DFT results

chalcopyrite CuInSe2 (I-42d), +1.5% biaxial strain in the (001) plane, other dimensions held by PBEsol => E(ε) − E(0) 4.391 meV/atom, avg. in-plane stress (+ = tension) 1.885 GPa
Cu2ZnSnSe4 (I-42m), +1.6% biaxial strain in the (001) plane, other dimensions held by SevenNet-0 (machine-learned potential) => E(ε) − E(0) 4.212 meV/atom, avg. in-plane stress (+ = tension) 1.707 GPa
Gd2CoMnO6 (P21/c) by PBE+U => formation energy from the elements -2.82 eV per atom
ordered Ta0.25Nb0.75C (Pmmm), +1.5% uniaxial strain along [001] by PBEsol => volume per atom 11.1 Å³ per atom